DFT results

Q: What does r2SCAN+rVV10 shifted to the HSE06 gap give for C$_{15}$H$_8$O$_7$S [No. 2]?
A: The n(0) is 1.97, the optical dielectric constant is 3.88, the refractive index at a wavelength of 589 nm is 2.29, the long-wavelength birefringence is 0.636, the birefringence at 589 nm is 1.216 and the direct absorption onset at α = 1 μm⁻¹ is 2.27 eV.

Q: What does r2SCAN shifted to the HSE06 gap with spin–orbit coupling give for Po1 Rb2 [No. 225]?
A: The n(0) is 2.01, the optical dielectric constant is 4.03, the refractive index at a wavelength of 589 nm is 2.30, the direct absorption onset at α = 1 μm⁻¹ is 1.83 eV, the calculated energy difference ΔE (absorption onset minus band gap) is 0.19 eV and the direct absorption onset at α = 10 μm⁻¹ is 2.79 eV.

Q: What does r2SCAN+U+rVV10 shifted to the HSE06 gap give for Br2 F1 Ti1 [No. 71]?
A: The n(0) is 1.96, the optical dielectric constant is 3.85, the refractive index at a wavelength of 589 nm is 2.04, the long-wavelength birefringence is 0.326, the birefringence at 589 nm is 0.383 and the direct absorption onset at α = 1 μm⁻¹ is 3.48 eV.

Q: What does r2SCAN shifted to the HSE06 gap give for Al9 Cu1 Mg4 O36 Si9 [No. 3]?
A: The n(0) is 1.51, the optical dielectric constant is 2.28, the refractive index at a wavelength of 589 nm is 1.52, the long-wavelength birefringence is 0.013, the birefringence at 589 nm is 0.013 and the Abbe number is 80.

Task: estimate the r2SCAN+rVV10 shifted to the HSE06 gap result for Ag1 Br3 Zn1 [No. 12].
Answer: n(0) 1.96, optical dielectric constant 3.86, refractive index at a wavelength of 589 nm 2.02, long-wavelength birefringence 0.067, birefringence at 589 nm 0.075 and Abbe number 25

Task: estimate the r2SCAN+rVV10 shifted to the HSE06 gap result for Ag1 As2 Cs1 Si1 [No. 67].
Answer: n(0) 2.84, optical dielectric constant 8.06, refractive index at a wavelength of 589 nm 3.11, long-wavelength birefringence 0.648, birefringence at 589 nm 0.784 and direct absorption onset at α = 1 μm⁻¹ 1.13 eV

Task: estimate the r2SCAN+rVV10 shifted to the HSE06 gap result for ClO2 [Pbca].
Answer: n(0) 2.54, optical dielectric constant 6.43, refractive index at a wavelength of 589 nm 1.77, long-wavelength birefringence 1.285, birefringence at 589 nm 1.662 and direct absorption onset at α = 1 μm⁻¹ 1.50 eV

Task: estimate the r2SCAN+rVV10 shifted to the HSE06 gap result for TlTcCl4 [P-1].
Answer: n(0) 2.23, optical dielectric constant 4.95, refractive index at a wavelength of 589 nm 2.43, long-wavelength birefringence 0.156, birefringence at 589 nm 0.279 and direct absorption onset at α = 1 μm⁻¹ 2.39 eV

Q: What does r2SCAN shifted to the HSE06 gap with spin–orbit coupling give for Bi4 F13 K1 [No. 82]?
A: The n(0) is 1.78, the optical dielectric constant is 3.18, the refractive index at a wavelength of 589 nm is 1.81, the long-wavelength birefringence is 0.004, the birefringence at 589 nm is 0.005 and the Abbe number is 37.

Task: estimate the r2SCAN+rVV10 shifted to the HSE06 gap result for Ba(OH)$_2$·H$_2$O [No. 26].
Answer: n(0) 1.66, optical dielectric constant 2.74, refractive index at a wavelength of 589 nm 1.67, long-wavelength birefringence 0.044, birefringence at 589 nm 0.047 and Abbe number 64

Task: estimate the r2SCAN+rVV10 shifted to the HSE06 gap result for Be1 Br4 K1 Na1 [No. 11].
Answer: n(0) 1.73, optical dielectric constant 2.98, refractive index at a wavelength of 589 nm 1.75, long-wavelength birefringence 0.006, birefringence at 589 nm 0.006 and Abbe number 39

Task: estimate the r2SCAN shifted to the HSE06 gap result for Dy1 Er1 O2 Te1 [No. 11].
Answer: n(0) 2.37, optical dielectric constant 5.62, refractive index at a wavelength of 589 nm 2.50, long-wavelength birefringence 0.137, birefringence at 589 nm 0.184 and Abbe number 14

Task: estimate the r2SCAN+rVV10 shifted to the HSE06 gap result for B12 Cl12 Cs2 [No. 202].
Answer: n(0) 1.69, optical dielectric constant 2.85, refractive index at a wavelength of 589 nm 1.71, Abbe number 42, direct absorption onset at α = 1 μm⁻¹ 5.16 eV and calculated energy difference ΔE (absorption onset minus band gap) 0.39 eV

Q: What does r2SCAN shifted to the HSE06 gap give for Ca2 F9 Pb1 Rb3 [No. 164]?
A: The n(0) is 1.51, the optical dielectric constant is 2.27, the refractive index at a wavelength of 589 nm is 1.52, the long-wavelength birefringence is 0.000, the birefringence at 589 nm is 0.000 and the Abbe number is 55.

Task: estimate the r2SCAN+rVV10 shifted to the HSE06 gap result for C$_{12}$H$_7$Cl$_4$NO$_2$S [No. 2].
Answer: n(0) 1.79, optical dielectric constant 3.21, refractive index at a wavelength of 589 nm 1.84, long-wavelength birefringence 0.217, birefringence at 589 nm 0.238 and Abbe number 22

Q: What does r2SCAN shifted to the HSE06 gap give for B2 Ge1 S4 [No. 66]?
A: The n(0) is 2.89, the optical dielectric constant is 8.32, the refractive index at a wavelength of 589 nm is 3.17, the long-wavelength birefringence is 0.120, the birefringence at 589 nm is 0.215 and the Abbe number is 7.6.